Computed values

PBEsol + harmonic transition-state theory on rescaled r2SCAN geometries and vibrations predicts that B migration by the interstitial mechanism in V2N (space group P-31m) (in the fastest direction, within the (001) plane, under 1 bar each of B2H6 and H2, as if the solution stayed dilute and no compound formed) (remark: not checked against measurements; the lowest interstitial has a host atom off its site, which may take a high barrier to reach; in the undisturbed crystal it would dissolve less, bind to vacancies more strongly and perhaps move faster; one saddle of the network is mostly a move of host atoms, with an assumed prefactor; beyond the dilute limit, so only a formal value) has a log10 permeability in atoms/(m·s) at 400 °C of 5.6 and a log10 permeability in atoms/(m·s) at 800 °C of 13.8. PBEsol + harmonic transition-state theory on rescaled r2SCAN geometries and vibrations gives diffusion of interstitial I in Pt (space group Fm-3m, No. 225) (on the way I takes a site of Pt and pushes that atom out, under 1 bar of I2, as if the solution stayed dilute and no compound formed) (remark: not checked against measurements; run without spin, though r2SCAN would give the crystal moments; the small cell strains the interstitial, raising its energy; the small cell strains the saddle, raising its energy; one saddle of the network is mostly a move of host atoms, with an assumed prefactor) a log10 permeability in atoms/(m·s) at 100 °C of -93.5, a log10 permeability in atoms/(m·s) at 400 °C of -43.6 and a log10 permeability in atoms/(m·s) at 800 °C of -20.5. PBEsol + harmonic transition-state theory on rescaled r2SCAN geometries and vibrations gives diffusion of interstitial B in tungsten (W) (space group Pm-3n, no. 223) (in 1 bar B2H6 + 1 bar H2, dilute limit assumed, compound phases excluded) (remark: the same calculation in r2SCAN missed its lab check on diffusivities) a log10 permeability in atoms/(m·s) at 100 °C of -3.7, a log10 permeability in atoms/(m·s) at 400 °C of 10.3 and a log10 permeability in atoms/(m·s) at 800 °C of 16.9. PBEsol + harmonic transition-state theory on rescaled r2SCAN geometries and vibrations gives I migration by the interstitial mechanism in Mo (space group Im-3m) (under 1 bar each of HI and H2, as if the solution stayed dilute and no compound formed) (remark: not checked against measurements; the small cell strains the interstitial, raising its energy; the small cell strains the saddle, raising its energy) a log10 permeability in atoms/(m·s) at 100 °C of -132.6, a log10 permeability in atoms/(m·s) at 400 °C of -66.3 and a log10 permeability in atoms/(m·s) at 800 °C of -35.5. r2SCAN+rVV10 + harmonic transition-state theory on rescaled r2SCAN geometries and vibrations predicts that C migration by the interstitial mechanism in Mo3Si (space group Pm-3n) (under 1 bar each of CH4 and H2, as if the solution stayed dilute and no compound formed) (remark: not checked against measurements) has a log10 permeability in atoms/(m·s) at 100 °C of -37.2, a log10 permeability in atoms/(m·s) at 400 °C of -8.1 and a log10 permeability in atoms/(m·s) at 800 °C of 5.6. RPBE + harmonic transition-state theory on rescaled r2SCAN geometries and vibrations predicts that diffusion of interstitial B in tungsten carbide (WC) (space group P-6m2, no. 187) (B pushing C off its site, fastest direction lying in (001), partial pressures of B2H6 and H2 both 1 bar, treated as dilute with compound formation neglected) (remark: not checked against measurements; a lower path may have been missed; beyond the dilute limit, so only a formal value) has a log10 permeability in atoms/(m·s) at 400 °C of -9.7 and a log10 permeability in atoms/(m·s) at 800 °C of 4.3. PBEsol + harmonic transition-state theory on rescaled r2SCAN geometries and vibrations gives diffusion of interstitial O in nickel monosilicide (NiSi) (space group Pnma, no. 62) (along the fastest direction [010], p(O2) = 1 bar, assuming a dilute solution and no compound formation) (remark: not checked against measurements) a log10 permeability in atoms/(m·s) at 100 °C of 10.6, a log10 permeability in atoms/(m·s) at 400 °C of 13.7 and a log10 permeability in atoms/(m·s) at 800 °C of 15.1. PBEsol + harmonic transition-state theory on rescaled r2SCAN geometries and vibrations predicts that P migration by the interstitial mechanism in MoSi2 (space group I4/mmm) (on the way P takes a site of Si and pushes that atom out, in the fastest direction, along [001], under 1 bar of P2, as if the solution stayed dilute and no compound formed) (remark: not checked against measurements) has a log10 permeability in atoms/(m·s) at 100 °C of -58.9, a log10 permeability in atoms/(m·s) at 400 °C of -24.5 and a log10 permeability in atoms/(m·s) at 800 °C of -8.4. RPBE + harmonic transition-state theory on rescaled r2SCAN geometries and vibrations gives F migration by the interstitial mechanism in TaN (space group P-62m) (on the way F takes a site of N and pushes that atom out, in the fastest direction, nearly isotropic, under 1 bar each of HF and H2, as if the solution stayed dilute and no compound formed) (remark: not checked against measurements; a lower path may have been missed) a log10 permeability in atoms/(m·s) at 100 °C of -68.1, a log10 permeability in atoms/(m·s) at 400 °C of -29.8 and a log10 permeability in atoms/(m·s) at 800 °C of -11.9. r2SCAN+rVV10 + harmonic transition-state theory on rescaled r2SCAN geometries and vibrations gives diffusion of interstitial Cl in niobium mononitride (NbN) (space group P-6m2, no. 187) (Cl on the N site with that atom kicked out in the ground state, along the fastest diffusion direction, [001], HCl and H2 at 1 bar each, assuming a dilute solution and no compound formation) (remark: not checked against measurements; the small cell strains the interstitial, raising its energy; the small cell strains the saddle, raising its energy; a lower path may have been missed; reaching this path from the most stable site may cost more) a log10 permeability in atoms/(m·s) at 100 °C of -152.3, a log10 permeability in atoms/(m·s) at 400 °C of -76.7 and a log10 permeability in atoms/(m·s) at 800 °C of -41.6. PBEsol + harmonic transition-state theory on rescaled r2SCAN geometries and vibrations gives diffusion of interstitial N in trinickel aluminide (Ni3Al) (space group Pm-3m, no. 221) (in 1 bar NH3 + 1 bar H2, dilute limit assumed, compound phases excluded) (remark: not checked against measurements; run without spin, though r2SCAN would give the crystal moments) a log10 permeability in atoms/(m·s) at 100 °C of -13.1. RPBE + harmonic transition-state theory on rescaled r2SCAN geometries and vibrations gives P migration by the interstitial mechanism in TaC (space group Fm-3m) (at rest P takes a site of C and pushes that atom out, under 1 bar of P2, as if the solution stayed dilute and no compound formed) (remark: not checked against measurements; the small cell strains the interstitial, raising its energy; the small cell strains the saddle, raising its energy; reaching this path from the most stable site may cost more) a log10 permeability in atoms/(m·s) at 100 °C of -103.1, a log10 permeability in atoms/(m·s) at 400 °C of -49.4 and a log10 permeability in atoms/(m·s) at 800 °C of -24.5. PBEsol + harmonic transition-state theory on rescaled r2SCAN geometries and vibrations gives I migration by the interstitial mechanism in PtAl2 (space group Fm-3m) (at rest I takes a site of Pt and pushes that atom out, under 1 bar each of HI and H2, as if the solution stayed dilute and no compound formed) (remark: not checked against measurements; the lowest interstitial has a host atom off its site, which may take a high barrier to reach; in the undisturbed crystal it would dissolve less, bind to vacancies much more strongly and perhaps move faster) a log10 permeability in atoms/(m·s) at 100 °C of -40.6, a log10 permeability in atoms/(m·s) at 400 °C of -14.5 and a log10 permeability in atoms/(m·s) at 800 °C of -2.4.